First-principles data

* metathesis reaction BBr2CH2CH3 + Zn(C2H5)2 → BBr(CH2CH3)2 + Zn(C2H5)Br in the gas phase: transition-state theory with Eckart tunneling on ωB97M-V//ωB97X-D3(BJ) (remark: not checked against measurements; overstated, as the saddle lies below the reactants) log10 P_rxn (per collision, T = 100 °C, high-pressure limit) -7.0, log10 P_rxn (per collision, T = 200 °C, high-pressure limit) -7.0, log10 P_rxn (per collision, T = 300 °C, high-pressure limit) -7.0, log10 P_rxn (per collision, T = 400 °C, high-pressure limit) -7.0
* gas-phase reaction of Pt(CH3)2(CO) with N2H4 giving the oxidative-addition product Pt(CH3)2(NH2)2(CO): transition-state theory with Eckart tunneling on ωB97M-V//ωB97X-D3(BJ) (remark: this method missed its lab check on rates; spin-contaminated; may be far slower at low pressure) log10 P_rxn (per collision, T = 100 °C, high-pressure limit) -25.6, log10 P_rxn (per collision, T = 200 °C, high-pressure limit) -21.4, log10 P_rxn (per collision, T = 300 °C, high-pressure limit) -18.5, log10 P_rxn (per collision, T = 400 °C, high-pressure limit) -16.5
* homogeneous gas reaction NiCl2 + GeH3 → NiCl + GeH3Cl (abstraction route): transition-state theory with Eckart tunneling on ωB97M-V//ωB97X-D3(BJ) (remark: not checked against measurements; in ωB97M-V at 300 °C it's limited by collisions, so only an upper bound; overstated, as the saddle lies below the reactants) log10 P_rxn (per collision, T = 100 °C, high-pressure limit) 0.0, log10 P_rxn (per collision, T = 200 °C, high-pressure limit) 0.0, log10 P_rxn (per collision, T = 300 °C, high-pressure limit) 0.0, log10 P_rxn (per collision, T = 400 °C, high-pressure limit) 0.0
* homogeneous gas-phase protolytic reaction between HfCl3F and HCl producing HfCl4 and HF: transition-state theory with Eckart tunneling on ωB97M-V//ωB97X-D3(BJ) (remark: this method missed its lab check on rates) log10 P_rxn (per collision, T = 100 °C, high-pressure limit) -7.5, log10 P_rxn (per collision, T = 200 °C, high-pressure limit) -6.8, log10 P_rxn (per collision, T = 300 °C, high-pressure limit) -6.3, log10 P_rxn (per collision, T = 400 °C, high-pressure limit) -5.9
* the gas-phase ligand exchange Ni(EtCp)2 + AlCl3 → Ni(EtCp)Cl + Al(EtCp)Cl2: transition-state theory with Eckart tunneling on ωB97M-V//ωB97X-D3(BJ) (remark: not checked against measurements; overstated, as the saddle lies below the reactants) log10 P_rxn (per collision, T = 100 °C, high-pressure limit) -6.0, log10 P_rxn (per collision, T = 200 °C, high-pressure limit) -4.5, log10 P_rxn (per collision, T = 300 °C, high-pressure limit) -3.8, log10 P_rxn (per collision, T = 400 °C, high-pressure limit) -4.0
* the gas-phase protolysis Ir(hfac)(CO)2 + HCl → IrCl(CO)2 + Hhfac, Hhfac: hexafluoroacetylacetone (enol), hfac: hexafluoroacetylacetonate: transition-state theory with Eckart tunneling on ωB97M-V//ωB97X-D3(BJ) (remark: this method missed its lab check on rates) log10 P_rxn (per collision, T = 100 °C, high-pressure limit) -14.2, log10 P_rxn (per collision, T = 200 °C, high-pressure limit) -11.9, log10 P_rxn (per collision, T = 300 °C, high-pressure limit) -10.5, log10 P_rxn (per collision, T = 400 °C, high-pressure limit) -9.4